Simulation summary

When Al1 Ga1 Ni8 Y2 (Cmmm) (ε<sub>biax</sub> = -0.5% in the (010) plane) is calculated with PET-OMat-S (machine-learned potential), the atomic volume is 14.0 Å³ per atom.